Computed values

PtNi2In [No. 119]; r2SCAN meta-GGA; DOS within ~0.2 eV of EF 1.247 states/eV per atom; mean magnitude of the group velocity on the Fermi surface 2.421 10⁵ m/s
RuMoN2 [No. 166]; r2SCAN meta-GGA; DOS within ~0.2 eV of EF 0.726 states/eV per atom; mean magnitude of the group velocity on the Fermi surface 4.496 10⁵ m/s
TaNbCo3Ni3 [No. 38]; optB88-vdW; DOS within ~0.2 eV of EF 0.751 states/eV per atom; spin polarisation near the Fermi level -21.79 %; largest local spin magnetic moment μ_spin 0.195 μ_B
YSi2 [No. 191], +1.12% shear strain between [1-100] and [11-20]; r2SCAN meta-GGA; DOS within ~0.2 eV of EF 0.552 states/eV per atom; mean magnitude of the group velocity on the Fermi surface 7.364 10⁵ m/s
Ta2Ag2C [No. 166]; r2SCAN meta-GGA; DOS within ~0.2 eV of EF 0.502 states/eV per atom; shear modulus (VRH average) 46.69 GPa; Hill-averaged Young's modulus 127.7 GPa; c11 248.6 GPa; c12 148.3 GPa; c13 108.6 GPa
ScTe2 [No. 71], +1.5% uniaxial strain along [010]; HSE06 hybrid DFT; DOS within ~0.2 eV of EF 0.238 states/eV per atom
W2AuAl [No. 139]; HSE06 hybrid DFT; DOS within ~0.2 eV of EF 0.361 states/eV per atom; mean magnitude of the group velocity on the Fermi surface 6.743 10⁵ m/s
WNi3 [No. 223]; HSE06 hybrid DFT; DOS within ~0.2 eV of EF 0.245 states/eV per atom; shear modulus (VRH average) 77.59 GPa; Hill-averaged Young's modulus 212.5 GPa; c11 515.5 GPa; c12 148.5 GPa; c44 39.77 GPa
Pt7Cu [No. 225], +2% uniaxial strain along [111]; r2SCAN meta-GGA; DOS within ~0.2 eV of EF 1.194 states/eV per atom; strain energy Es 4.422 meV/atom; uniaxial tensile stress (negative in compression) 4.848 GPa
In2GaPBi2 [I-4m2], +1.2% shear strain between [001] and [110]; DFT-LDA; DOS within ~0.2 eV of EF 0.064 states/eV per atom; strain energy Es 0.374 meV/atom; shear stress 0.338 GPa
Zr2SiC [P63/mmc], +1% biaxial strain in the (0001) plane, other dimensions held; DFT (PBEsol); DOS within ~0.2 eV of EF 0.359 states/eV per atom; strain energy Es 3.525 meV/atom; average in-plane stress (tensile positive) 3.543 GPa
Y2Pt4ZnPb3 [No. 115]; mBEEF; DOS within ~0.2 eV of EF 0.475 states/eV per atom